Calculated properties

HSE predicts that BaF3Fr in Pnma, #62 has a volume of 25.6 Å³/atom.
GGA-PBE predicts that CrMoO8Ti2 in Imm2, #44 has a volume of 10.7 Å³/atom.
r²SCAN gives BaFeKO2 in P4/nmm, #129 a volume of 20.5 Å³/atom.
r2SCAN+rVV10 predicts that AuBa2 in Fm-3m, #225 has a volume of 40.4 Å³/atom.
r2SCAN+U gives Cs2Ni2O9Te3 in R3m, #160 a volume of 17.4 Å³/atom.
r2SCAN+U predicts that Co2La4O9 in P2, #3 has a volume of 12.9 Å³/atom.
r²SCAN predicts that CrFeO4Zn in P-4m2, #115 has a volume of 10.5 Å³/atom.
r²SCAN predicts that MnO4V in Pnc2, #30 has a volume of 9.6 Å³/atom.